Computed values

Q: What does r²SCAN give for an In atom (bonded to 6 O; 3.62 Å from the defect) at interstitial H (charge -1; as H on metal; nearest metals In at 1.8 Å, Ga at 2.1 Å, In at 2.7 Å, In at 2.9 Å and In at 3.3 Å) in indium gallium oxide (amorphous, 3 In per 1 Ga) (remark: such values missed their lab check, which had only other elements; a learned potential made the glass; usually not the lowest form at this charge)?
A: The quadrupole coupling C_Q of ¹¹⁵In is -130 MHz and the field-gradient asymmetry η is 0.63.

Task: estimate the r²SCAN result for an In atom (bonded to 6 O; 2.87 Å from the defect) at interstitial H (charge -1; as a hydroxyl; nearest metals Ga at 2.4 Å, Ga at 2.5 Å, Ga at 2.6 Å, Ga at 2.6 Å and In at 2.8 Å) in indium gallium oxide (amorphous, 1 In per 2 Ga) (remark: such values missed their lab check, which had only other elements; a learned potential made the glass; metals trap two of the electrons, and in HSE06 such forms are almost never as stable as charge +1; includes a lasting rearrangement of the glass; the sign means little, as η is near 1).
Answer: quadrupole coupling C_Q of ¹¹⁵In -120 MHz and field-gradient asymmetry η 0.95

Task: estimate the HSE06 on r²SCAN geometries result for an In atom (bonded to 5 O; 3.90 Å from the defect) at an O vacancy holding two H (charge 0; as two H on metals; the missing O was bonded to 3 In; nearest metals In at 2.0 Å, In at 2.1 Å, In at 2.2 Å, In at 3.3 Å and Zn at 3.3 Å) in indium zinc oxide (amorphous, 5 In per 1 Zn) (remark: such values missed their lab check, which had only other elements; a learned potential made the glass).
Answer: quadrupole coupling C_Q of ¹¹⁵In 251 MHz

Q: What does LAK on r²SCAN geometries give for an In atom (with a share of the trapped electrons; neighbours O at 2.18, 2.18 and 2.45 Å; nearest metal Zn at 2.77 Å; 3.02 Å from the defect) at interstitial H (charge -1; as a hydroxyl; nearest metals Zn at 2.3 Å, Ga at 2.5 Å, In at 2.7 Å, In at 3.0 Å and Ga at 3.1 Å) in non-crystalline In–Ga–Zn oxide with [In]:[Ga]:[Zn] = 2:3:1 (remark: such values missed their lab check, which had only other elements; a learned potential made the glass; it may ionize in a larger cell; metals trap two of the electrons, and in HSE06 such forms are almost never as stable as charge +1; includes a lasting rearrangement of the glass)?
A: The quadrupole coupling C_Q of ¹¹⁵In is 281 MHz and the field-gradient asymmetry η is 0.67.

Task: estimate the r²SCAN result for an In atom (bonded to 5 O; 3.22 Å from the defect) at an O vacancy with two H 4.1 and 4.2 Å away (charge 0; as two H on metals; the missing O was bonded to 4 In; the metals nearest to the vacant site are In at 2.3 Å, In at 2.6 Å, In at 2.6 Å, In at 2.8 Å and Zn at 3.0 Å) in indium zinc oxide (amorphous, 1 In per 2 Zn) (remark: such values missed their lab check, which had only other elements; a learned potential made the glass).
Answer: quadrupole coupling C_Q of ¹¹⁵In -284 MHz and field-gradient asymmetry η 0.69

Q: What does r²SCAN give for an In atom (bonded to 6 O; 3.67 Å from the defect) at interstitial H (charge -1; as a hydroxyl; nearest metals Ga at 2.5 Å, Ga at 2.6 Å, In at 2.8 Å, Ga at 2.8 Å and Ga at 3.6 Å) in non-crystalline In–Ga–Zn oxide with [In]:[Ga]:[Zn] = 1:4:1 (remark: such values missed their lab check, which had only other elements; a learned potential made the glass; metals trap two of the electrons, and in HSE06 such forms are almost never as stable as charge +1)?
A: The quadrupole coupling C_Q of ¹¹⁵In is -147 MHz and the field-gradient asymmetry η is 0.76.

Task: estimate the HSE06 on r²SCAN geometries result for an In atom (bonded to 6 O; 2.65 Å from the defect) at two interstitial H from a split H2 (charge 0; as one H on metal and a hydroxyl; the metals nearest to either H are In at 1.9 Å, In at 2.0 Å, In at 2.5 Å, In at 2.6 Å and In at 2.7 Å) in non-crystalline In–Ga–Zn oxide with [In]:[Ga]:[Zn] = 10:1:1 (remark: such values missed their lab check, which had only other elements; a learned potential made the glass).
Answer: quadrupole coupling C_Q of ¹¹⁵In -219 MHz

Task: estimate the HSE06 on r²SCAN geometries result for an In atom (bonded to 5 O at 2.07 to 2.23 Å) in non-crystalline In–Ga–Zn oxide with [In]:[Ga]:[Zn] = 3:2:1 (sample 3, generated by quenching, no defect introduced) (remark: such values missed their lab check, which had only other elements; a learned potential made the glass).
Answer: quadrupole coupling C_Q of ¹¹⁵In 278 MHz

Task: estimate the HSE06 on r²SCAN geometries result for an In atom (bonded to 5 O at 2.08 to 2.26 Å) (the lower in coupling of 2 such) in indium gallium oxide (amorphous, 1 In per 1 Ga) (sample 8, generated by quenching, no defect introduced) (remark: such values missed their lab check, which had only other elements; a learned potential made the glass).
Answer: quadrupole coupling C_Q of ¹¹⁵In 216 MHz

Task: estimate the HSE06 on r²SCAN geometries result for an In atom (bonded to 6 O; to 5 O without the defect; 2.56 Å from the defect) at interstitial H (charge +1; as a hydroxyl; nearest metals In at 2.6 Å, Zn at 2.6 Å, In at 2.7 Å, In at 2.7 Å and In at 3.0 Å) in amorphous In-Zn oxide (In:Zn = 2:1) (remark: such values missed their lab check, which had only other elements; a learned potential made the glass; includes a lasting rearrangement of the glass).
Answer: quadrupole coupling C_Q of ¹¹⁵In 171 MHz

Task: estimate the r²SCAN result for an In atom (bonded to 6 O; 2.34 Å from the defect) at interstitial H (charge -1; as a hydroxyl; nearest metals In at 2.3 Å, In at 2.7 Å, In at 2.7 Å, In at 2.8 Å and In at 3.1 Å) in amorphous In2O3 (remark: such values missed their lab check, which had only other elements; a learned potential made the glass; it may ionize in a larger cell; metals trap two of the electrons, and in HSE06 such forms are almost never as stable as charge +1; includes a lasting rearrangement of the glass).
Answer: quadrupole coupling C_Q of ¹¹⁵In 85 MHz and field-gradient asymmetry η 0.77

Task: estimate the HSE06 on r²SCAN geometries result for an In atom (bonded to 5 O; 3.11 Å from the defect) at interstitial H (charge +1; as a hydroxyl; nearest metals In at 2.5 Å, In at 2.6 Å, In at 2.8 Å, Ga at 2.8 Å and In at 3.1 Å) in indium gallium oxide (amorphous, 2 In per 1 Ga) (remark: such values missed their lab check, which had only other elements; a learned potential made the glass).
Answer: quadrupole coupling C_Q of ¹¹⁵In -341 MHz

Q: What does LAK on r²SCAN geometries give for an In atom (bonded to 5 O and 1 H; to 6 O without the defect; 2.33 Å from the defect) at an O vacancy holding one H (charge +1; as H on metal; the missing O was bonded to 4 In; nearest metals In at 2.1 Å, In at 2.3 Å, In at 2.3 Å, In at 2.5 Å and In at 3.1 Å) in non-crystalline In–Ga–Zn oxide with [In]:[Ga]:[Zn] = 3:1:1 (remark: such values missed their lab check, which had only other elements; a learned potential made the glass)?
A: The quadrupole coupling C_Q of ¹¹⁵In is -234 MHz.

Task: estimate the r²SCAN result for an In atom (bonded to 6 O at 2.12 to 2.32 Å) in amorphous In-Ga-Zn oxide (In:Ga:Zn = 5:1:6) (defect-free, quenched sample 7) (remark: such values missed their lab check, which had only other elements; a learned potential made the glass).
Answer: quadrupole coupling C_Q of ¹¹⁵In 225 MHz and field-gradient asymmetry η 0.18